Crystal & Space group & Theory & Result \\
\hline
Ba$_{2}$Pd$_{4}$AuGe$_{3}$ & No. 115 & r2SCAN & worst-axis ρ$_{0λ}$ 38.9 ×10⁻¹⁶ Ω m² \\
LaCu$_{2}$Ga & No. 166 & r2SCAN & ω$_{p}$ 4.81 eV; root-mean-square Fermi velocity 5.12 ×10⁵ m/s; ρ$_{0}$ × λ 12.4 ×10⁻¹⁶ Ω m²; smallest principal plasma frequency 3.56 eV; maximum plasma energy ħω_p 5.33 eV; ρ$_{0λ}$ along the best axis 10.9 ×10⁻¹⁶ Ω m² \\
Ba$_{4}$AmO$_{5}$ & No. 79 & r2SCAN & average Bader volume of Ba 24.8 Å³; average Bader volume of Am 21.9 Å³; average Bader volume of O 16.4 Å³ \\
trigonal Br$_6$KPuRb & P-31c, trigonal & r²SCAN+rVV10 shifted to the HSE06 gap & n(E ⊥ c) at 589 nm 1.85; n (E ∥ c, λ = 589 nm) 1.83 \\
Ti$_{3}$WIr$_{2}$ & No. 123 & r2SCAN & Ti 3d contribution to N(E$_{F}$) in states per eV per Ti atom 0.48; W 5d contribution to N(E$_{F}$) in states per eV per W atom 0.61; Ir 5d contribution to N(E$_{F}$) in states per eV per Ir atom 0.58 \\
Ba$_{2}$Ti$_{6}$O$_{11}$N$_{2}$ & No. 8 & r2SCAN & b-axis hole effective mass 0.82 m_0; hole effective mass along [001] 29 m_0 \\
hexagonal diiron phosphide & - & r2SCAN & elastic constant C$_{11}$ 386 GPa; elastic constant C$_{12}$ 157 GPa; elastic constant C$_{13}$ 153 GPa; elastic constant C$_{33}$ 342 GPa; elastic constant C$_{44}$ 128 GPa \\
Ti$_{3}$S & No. 86 & r2SCAN & principal EFG component V$_{zz}$ at the S site -1.10 ×10²¹ V/m²; S-site field-gradient asymmetry parameter 0.51; S quadrupolar coupling constant C$_{Q}$ (absolute value) 1.85 MHz; highest zero-field quadrupole resonance frequency of the S nuclei 0.964 MHz \\